When the aqueous oxidation of the Si-H bond of Si(SiH3)3-H (a cluster model of silicon) by H2O2 with HF (3 further explicit waters, etchant at 1 mol/L, its parts already together, one-step oxidation) is calculated with PBE0-D3(BJ)/SMD//B3LYP-D4 (remark: this method missed its lab check), the Gibbs energy of the transition state relative to the separated reactants (Si-O forms, H-O forms, Si-H breaks, O-O breaks and 4 H transfers, 25 °C) is 131.3 kJ/mol.

We ran PBE0-D3(BJ)/SMD//B3LYP-D4 on OH⁻-induced cleavage of the Sn-O bond in the Sn(CH3)2(OH)-OSn(OH)2CH3 cluster model of a tin-oxo resist, in aqueous solution (3 further explicit waters, etchant at 1 mol/L, hydrolysis) (remark: this method missed its lab check; no saddle was found, so a constrained structure stands in for it; includes the metal's uptake of water; the metal may hold too few waters; forms with a further bridge, which can be much lower, were left out) and found that its Gibbs energy of the transition state relative to the separated reactants (Sn-O breaks, 25 °C) is -6.5 kJ/mol.

When the aqueous cleavage of the Ta-O bond of TaO(OH)2-OTaO(OH)2 (a cluster model of Ta2O5) by water (1 further explicit water, in pure water, hydrolysis) is calculated with r²SCAN-D4/SMD//B3LYP-D4 (remark: this method missed its lab check; in ωB97M-V/SMD it lies below a neighboring minimum, so is no barrier from that side; includes the metal's uptake of water; the metal may hold too few waters; forms with a further bridge, which can be much lower, were left out), the Gibbs energy of the transition state relative to the separated reactants (Ta-O breaks, 25 °C) is 4.1 kJ/mol.

We ran ωB97M-V/C-PCM//B3LYP-D4 on the aqueous oxidation of the Ge-H bond of Ge(GeH3)(SiH3)2-H (a cluster model of SiGe) by peracetic acid (3 further explicit waters, etchant at 1 mol/L, one-step oxidation) (remark: this method missed its lab check; probably too high, as this functional overestimates saddles with a long O-O bond) and found that its Gibbs energy of the transition state relative to the separated reactants (Ge-O forms, H-O forms, Ge-H breaks and O-O breaks, 25 °C) is 136.4 kJ/mol.

We ran r²SCAN-D4/SMD//B3LYP-D4 on the aqueous cleavage of the Mo-O bond of MoO2(OH)-OMoO2OH (a cluster model of MoO3) by acid hydrolysis with H3O⁺ (1 further explicit water, etchant at 1 mol/L, hydrolysis) (remark: this method missed its lab check; in ωB97M-V/SMD it lies below a neighboring minimum, so is no barrier from that side; includes the metal's uptake of water; the metal may hold too few waters; with so few waters the separated reactants lie too high, so the etchant seems too reactive; forms with a further bridge, which can be much lower, were left out) and found that its Gibbs energy of the transition state relative to the separated reactants (Mo-O breaks and H transfer, 25 °C) is 52.4 kJ/mol.

When the wet-chemical step in which aqueous OH⁻ breaks the Si-Br bond on post-halogen-etch silicon (modeled as the cluster Si(SiH3)3-Br) (1 further explicit water, etchant at 1 mol/L, direct path with no adduct) is calculated with r²SCAN-D4/SMD//B3LYP-D4 (remark: this method missed its lab check; no saddle was found, so a constrained structure stands in for it; in ωB97M-V/SMD it lies below a neighboring minimum, so is no barrier from that side; with so few waters the separated reactants lie too high, so the etchant seems too reactive), the Gibbs energy of the transition state relative to the separated reactants (Si-O forms, Si-Br breaks and H transfer, 25 °C) is 27.3 kJ/mol.

We ran ωB97M-V/C-PCM//B3LYP-D4 on H2O2-mediated oxidation of the SiGeSn model compound Si(SiH3)(SnH3)(OH)–H at the Si–H bond in water (3 further explicit waters, etchant at 1 mol/L, one-step oxidation) (remark: this method missed its lab check) and found that its Gibbs energy of the transition state relative to the separated reactants (Si-O forms, H-O forms, Si-H breaks and O-O breaks, 25 °C) is 141.1 kJ/mol.

When the aqueous oxidation of the Ge-Ge bond of GeH3-GeH3 (a cluster model of germanium) by peracetic acid (3 further explicit waters, etchant at 1 mol/L, one-step oxidation) is calculated with ωB97M-V/C-PCM//B3LYP-D4 (remark: this method missed its lab check; probably too high, as this functional overestimates saddles with a long O-O bond), the Gibbs energy of the transition state relative to the separated reactants (2 Ge-O bonds form, Ge-Ge breaks, O-O breaks and H transfer, 25 °C) is 164.0 kJ/mol.

We ran r²SCAN-D4/SMD//B3LYP-D4 on wet-chemical oxidation of the Ge–Ge bond in the germanium model GeH(GeH3)2-GeH3 with aqueous H2O2 as the oxidant (3 further explicit waters, etchant at 1 mol/L, one-step oxidation) (remark: this method missed its lab check) and found that its Gibbs energy of the transition state relative to the separated reactants (2 Ge-O bonds form, Ge-Ge breaks and O-O breaks, 25 °C) is 139.7 kJ/mol.

When the aqueous-phase hydrolysis of the Sn-O linkage by water in the Sn(OH)3-OSn(OH)3 cluster representing SnO2 (6 further explicit waters, in pure water, hydrolysis) is calculated with LC-ωPBE-D3(BJ)/SMD//B3LYP-D4 (remark: this method missed its lab check; includes the metal's uptake of water; the metal may hold too few waters; forms with a further bridge, which can be much lower, were left out), the Gibbs energy of the transition state relative to the separated reactants (Sn-O breaks, 25 °C) is -59.3 kJ/mol and the Gibbs energy of the product complex relative to the separated reactants (25 °C) is -95.2 kJ/mol.